First-principles data

trigonal NbAl2SrO6 (space group P-3m1) | MACE-MPA-0 (machine-learned potential) | elastic constant C44 97.13 GPa
hexagonal FeHI (space group P6_3/mmc) | SevenNet-0 (machine-learned potential) (remark: not the ground state; doubtful: it relaxed to a cell whose proportions differ from the given one's by over 8%) | elastic constant C44 16.60 GPa